DFT results

With DFT-HSE06, we obtain for triclinic NaMnGe$_2$Cl$_8$ (P$\bar{1}$, #2) a largest unsigned sphere-projected magnetic moment among manganese sites of 3.85 Bohr magnetons.
With DFT-HSE06, we obtain for rhombohedral Ba$_2$Pt$_3$RhO$_{12}$ (R$\bar{3}$m, #166) a largest unsigned sphere-projected magnetic moment among rhodium sites of 0.84 Bohr magnetons, a largest unsigned sphere-projected magnetic moment among platinum sites of 0.30 Bohr magnetons and a largest unsigned sphere-projected magnetic moment among oxygen sites of 0.22 Bohr magnetons.
With DFT-HSE06, we obtain for triclinic Li$_5$Mn$_6$O$_{12}$ (P1, #1) a largest unsigned sphere-projected magnetic moment among manganese sites of 3.30 Bohr magnetons.
Calculations on HgInF6 (P-1) with DFT-HSE06 yield a largest unsigned sphere-projected magnetic moment among mercury sites of 0.38 Bohr magnetons and a largest unsigned sphere-projected magnetic moment among fluorine sites of 0.15 Bohr magnetons.
Calculations on tetragonal SrCuO$_2$ with DFT-HSE06 yield a largest unsigned sphere-projected magnetic moment among copper sites of 0.64 Bohr magnetons.
With DFT-HSE06, we obtain for monoclinic Ca$_2$CoNpO$_6$ (P2$_1$/c, #14) a largest unsigned sphere-projected magnetic moment among cobalt sites of 2.60 Bohr magnetons and a largest unsigned sphere-projected magnetic moment among neptunium sites of 1.13 Bohr magnetons.
Calculations on tetragonal TiAu$_4$ (I4/m, #87) with DFT-HSE06 yield a largest unsigned sphere-projected magnetic moment among titanium sites of 0.89 Bohr magnetons.
Calculations on trigonal MnSnGeCl$_6$ (P$\bar{3}$1c, #163) with DFT-HSE06 yield a largest unsigned sphere-projected magnetic moment among manganese sites of 4.49 Bohr magnetons.